Calculated properties

Task: estimate the DFT-r2SCAN result for ordered BaN₃Br₀.₅Cl₀.₅ [No. 6].
Answer: average electron effective mass 0.99 m₀

Task: estimate the TASK result for Al3GaBP5 [Cm].
Answer: average electron effective mass 0.35 m₀

Task: estimate the N12 result for Nb₄Sr₅O₁₅ [No. 164].
Answer: average electron effective mass 0.83 m₀

Task: estimate the DFT-r2SCAN result for ordered Hf₁.₅Zr₀.₅Pt₂AlBi [No. 5].
Answer: average electron effective mass 0.65 m₀

Task: estimate the GLLB-SC result for HfSnPtS2Se4 [Cm] (remark: doubtful).
Answer: average electron effective mass 1.22 m₀

Task: estimate the DFT-HSE06 result for ordered Ga₀.₂Al₀.₈As₀.₈Sb₀.₂ [No. 8].
Answer: average electron effective mass 0.12 m₀

Q: What does SCAN give for AlGa₂P₂Sb [No. 8]?
A: The average electron effective mass is 0.24 m₀.

Task: estimate the DFT-r2SCAN result for Ba4TeSeH4 [Cmmm].
Answer: average electron effective mass 0.49 m₀